compound & system & method & remark & result \\
\hline
wurtzite ZnO alloyed with Mg at 50% of cation sites, where Mg-containing and Mg-free basal cation planes alternate & σ = 0, Zn₂₄Mg₂₄O₄₈ supercell, monodomain & LDA & the same calculation in r2SCAN+rVV10 missed its lab check & piezoelectric coefficient d33 18.1 pm/V; piezoelectric coefficient d31 -7.8 pm/V; piezoelectric coefficient d15 -10.6 pm/V; d33,f piezo coefficient of a clamped thin film (c-axis direction) 8.75 pm/V \\
free-standing wz-AlN(112̄0) (bulk space group P6_3mc, thickness of 3 cation layers) & adsorbate-free & r2SCAN+rVV10 & not checked against measurements & polar displacement at the film centre normalised to bulk, projected on the bulk polarisation direction 109 %; magnitude of the in-plane relative cation–anion displacement in the middle of the slab 0.638 Å; absolute value of the out-of-plane polar displacement u_OOP (cations relative to anions, slab centre) 0.000 Å \\